First-principles data

We ran revPBE on dimolybdenum nitride (space group R-3m, #166) (remark: doubtful: it includes the strain energy of another functional's geometry) and found that its ΔEf is -0.15 eV/atom. In the lab, Mo2N (phase not stated) shows a formation enthalpy of -19.5 kcal/mol (298 K).